According to HISS, NiPd2F8 [C2/m] (remark: not the ground state; doubtful) has a net spin moment of 0.00 μB per atom.
According to PBEsol+SOC, OsO2Cl2 [I4/mmm] has a net spin moment of 0.01 μB per atom.
According to r2SCAN+rVV10, cubic MoNiSr2O6 has a net spin moment of 0.20 μB per atom.
According to DFT (r2SCAN), the (100) face of CoIr8 [I4/mmm] (8.0 Å thick) has a net spin moment of 0.24 μB per atom.
At the DFT (PBEsol) level, the (101) face of RhCr5 [P4/mmm] (10.8 Å thick) (remark: doubtful) shows a net spin moment of 0.35 μB per atom.
According to DFT (LDA), FeMnTa2 [P4/mmm] has a net spin moment of 0.18 μB per atom.
According to DFT (LDA), the (001) face of IrK2O4 [C2/m] (17.4 Å thick) (remark: doubtful: the smearing may have much effect on the result) has a net spin moment of 0.12 μB per atom.
At the DFT (r2SCAN) level, the (100) surface of Fe4Co4Ni5 [I4/m] (8.9 Å film) shows a net spin moment of 1.80 μB per atom.
According to DFT (r2SCAN), the (100) surface of EuF3 [Pnma] (9.9 Å film) has a net spin moment of 1.50 μB per atom.
At the PBEsol+SOC level, UFeGa [P-62m] shows a net spin moment of 0.09 μB per atom.
According to DFT (PBEsol), the (110) face of FeRuTiGe [F-43m] (4.2 Å thick) has a net spin moment of 0.26 μB per atom.
At the r2SCAN+rVV10 level, Ni5Mg [Cmmm] shows a net spin moment of 0.45 μB per atom.
At the DFT (PBEsol) level, the (100) face of VCs2F4 [I4/mmm] (8.5 Å thick) (remark: not the ground state) shows a net spin moment of 0.43 μB per atom.
According to r2SCAN+rVV10, the (010) face of Co2P2O7 [P21/c] (4.8 Å thick) (remark: not the ground state) has a net spin moment of 0.55 μB per atom.
According to DFT (PBEsol), NiPd2CoFe3Mn [C2/m] has a net spin moment of 1.77 μB per atom.
According to BEEF-vdW, the (110) face of CoRhRu [I4mm] (9.3 Å thick) has a net spin moment of 0.44 μB per atom.